First-principles data

Q: What does DFT (r2SCAN) give for NaLi3Cl4 (space group Imm2)?
A: The electron band mass is 0.51 m_e.